delta-MoN (space group P63mc) | DFT (PBEsol) | lattice constant a 5.678 Å | lattice constant c 5.628 Å | density 9.296 g/cm³ | mean distance to the nearest neighbour 2.133 Å | shortest distance from Mo to another atom 2.120 Å [experiment: a = 5.725, c = 5.608 Å (hexagonal, superstructure cell with doubled axes); MoN (hexagonal): density 9.2 g/cm³ (298 K)]